[DFT-PBE] FePt2Ni [Pmmm]: N(E) within ~0.2 eV of E_F = 1.012 states/eV per atom, average band velocity magnitude at E_F = 3.250 10⁵ m/s, degree of spin polarisation around E_F = -41.71 %, maximum site-projected spin moment = 3.027 μ_B
[r²SCAN+D3(BJ)] hexagonal InTaSe4 [No. 187]: N(E) within ~0.2 eV of E_F = 0.747 states/eV per atom
[WC] PtAg3 [Pm-3m] (remark: doubtful): N(E) within ~0.2 eV of E_F = 0.306 states/eV per atom
[DFT-PBEsol] trigonal WMoN2 [No. 156], -0.5% biaxial strain parallel to (10-10): N(E) within ~0.2 eV of E_F = 0.335 states/eV per atom, energy difference ΔE with respect to the unstrained lattice = 1.285 meV/atom, mean in-plane normal stress in the tension-positive convention = -4.027 GPa
[DFT-PBE] hexagonal SrPbH4 [No. 187] (remark: doubtful): N(E) within ~0.2 eV of E_F = 0.047 states/eV per atom
[r²SCAN+rVV10] trigonal HfTi2N3 [No. 164], +1.6% biaxial strain parallel to (11-20): N(E) within ~0.2 eV of E_F = 0.357 states/eV per atom
[DFT-r2SCAN] tetragonal HfWC2 [No. 123], constrained to the HfTiC2 lattice: N(E) within ~0.2 eV of E_F = 0.348 states/eV per atom, average band velocity magnitude at E_F = 7.857 10⁵ m/s
[DFT-r2SCAN] hexagonal MoRh9 [No. 187]: N(E) within ~0.2 eV of E_F = 1.410 states/eV per atom